Simulation summary

PBEsol predicts that Al2Ag2La (I4/mmm, no. 139) (-1.5% biaxial strain in the (110) plane) (remark: without LO-TO splitting) has a highest zone-center phonon of 357 cm⁻¹.

r²SCAN predicts that Zn2Ca2Eu (Cmmm, no. 65) has a magnetic moment of 1.57 μB per atom.